DFT results

| Crystal | Theory | Remark | dTS(F-P), breaking bond [angstrom] | Imaginary frequency of the transition state (magnitude, rigid slab) [1/cm] | net adsorbate charge at the transition state from Bader analysis [e] | Zero-point energy correction to the forward activation energy [eV] |
|---|---|---|---|---|---|---|
| surface decomposition of PF₂* to PF* + F* on the Al termination of RuAl(100) | rev-vdW-DF2 | further bonds break past the saddle | 1.75 | 72 | -1.21 | -0.02 |